First-principles data

TaRuPt4 [F-43m]
functional: GGA-PBEsol
ρ_calc: 18.59 g/cm3
mean nearest-neighbour distance: 2.702 Å
length of lattice vector a: 7.240 Å
Pt–neighbour distance averaged over the 6 closest atoms: 2.560 Å